We ran r2SCAN+rVV10 on La2FeRhTe6 [C2/m] and found that its net moment is 0.00 μB/atom.
We ran r2SCAN meta-GGA on CsW4O12 [Im-3m] and found that its shear modulus is 141 GPa and its Young's modulus is 353 GPa.
We ran r2SCAN+rVV10 on SrAg2F4 [P4/mmm] and found that its energy of formation is -2.47 eV/atom.
When Y2VO5 [C2/c] is calculated with r2SCAN+U, the energy of formation is -3.40 eV/atom.
We ran r2SCAN meta-GGA on an Ag2RuCO2F6(011) slab [P-1] and found that its surface energy is 0.14 J/m2.
We ran r2SCAN+rVV10 on Cu3Ga3Al2P2Se6 [I-43m] and found that its density is 4.87 g/cm³, its energy above competing phases is 13 meV/atom and its cohesive energy is 3.89 eV/atom.
When CoGeNS2 [C2/m] is calculated with r2SCAN+rVV10, the energy of formation is -0.21 eV/atom.
We ran r2SCAN+rVV10 on ScNiZn3Bi4 [P1] and found that its volume is 23.6 Å³/atom.
When a Ba2Sb(100) slab [I4/mmm] is calculated with r2SCAN+rVV10, the surface energy is 0.55 J/m2.
We ran r2SCAN meta-GGA on HfTiFe3Ga [R3m] and found that its energy of formation is -0.31 eV/atom.
We ran r2SCAN meta-GGA on TiTaN [P3m1] and found that its shear modulus is 133 GPa and its Young's modulus is 339 GPa.
When SrHfSnS5 [C2/c] is calculated with r2SCAN meta-GGA, the density is 4.41 g/cm³, the energy above competing phases is 55 meV/atom and the cohesive energy is 4.71 eV/atom.
When MnFe4C3 [Cmcm] is calculated with r2SCAN meta-GGA, the bulk modulus is 177 GPa.
We ran r2SCAN meta-GGA on Cr2MoO6 [Pbcn] and found that its shear modulus is 69 GPa and its Young's modulus is 185 GPa.
When Ti3Si [P42/n] is calculated with r2SCAN meta-GGA, the largest atomic moment is 0.60 μB, the magnetisation is 0.00 T, the size of the spin polarisation at Fermi level is 0.00 % and the lead of parallel spins over the best other order is -19 meV per magnetic atom.
When Fe3Rh4In [P4/mmm] is calculated with r2SCAN meta-GGA, the energy of formation is -0.29 eV/atom.
We ran r2SCAN meta-GGA on LaPtSb [P63/mmc] and found that its volume is 25.6 Å³/atom.
When Ba2PtO2 [I4/mmm] is calculated with HSE06 hybrid DFT, the calculated least direct gap is 1.62 eV.
We ran r2SCAN+rVV10 on K4Cr4Te7Se [P3m1] (remark: the magnetic order is undecided) and found that its net moment is 0.00 μB/atom.
When Mn3PdC [Pm-3m] is calculated with r2SCAN meta-GGA, the bulk modulus is 131 GPa.
When Fe2AlSe4 [P-3m1] is calculated with r2SCAN meta-GGA, the volume is 23.0 Å³/atom.
We ran r2SCAN+rVV10 on Nb3MnP4 [P-6m2] and found that its volume is 15.6 Å³/atom.
When CoFeIn2GaO7 [P6_3mc] is calculated with r2SCAN+U, the gain of a spin spiral over the lowest collinear order is 7.3 meV per magnetic atom, the twist of the spin spiral is 720 ° per nm, the period of the spin spiral is 5 Å and the angle from collinear of the spiral's nearest spins that turn is 60 °.
We ran r2SCAN meta-GGA on MoNi4P [Cmcm] and found that its energy of formation is -0.25 eV/atom.